Computed values

Crystal	Symmetry	System	Theory	Average transverse strain [%]
Sn6Si3Ge	R3m	+0.5% uniaxial strain along [11-20]	r²SCAN	-0.147